Computed values

r2SCAN run on single Cl-for-O substitution in amorphous-phase InGaZnO4 (remark: a learned potential made the glass; not checked against measurements; some of the neutral vacancies are shallow in r2SCAN, and may ionise in a larger cell) finished: standard deviation over sites of the Fermi level, counted upwards from the conduction band minimum, at which the ion takes two electrons and parts into a neutral O vacancy and a distant ion (charge +1) = 0.41 eV